DFT results

PBE+D3 run on Ge9Si (R3m), As substituting for Ge (site 4 of 9), 1 in 36 finished: computed gap between filled and empty levels = 0.000 eV
LDA run on Hf2Zr2SnS10 (P-3m1), neutral Sn-on-Zr antisite, 45-atom cell finished: computed gap between filled and empty levels = 0.140 eV
r2SCAN run on O6 Pb2 Ti1 Zr1 (Pm), neutral hydrogen at an interstitial site, 30-atom cell finished: computed gap between filled and empty levels = 0.000 eV
PBEsol+D3 run on In2PSb (R3m), neutral Sb vacancy (site 1 of 2), 32-atom cell finished: computed gap between filled and empty levels = 0.000 eV